DFT results

Q: What does rev-vdW-DF2//r²SCAN+rVV10 give for CH4 adsorbed on bare α-quartz SiO2(0001), closed by siloxane bridges (coverage 0.70 per nm², intact) (remark: not checked against measurements)?
A: The energy of adsorption, negative when adsorption is favorable is -0.12 eV.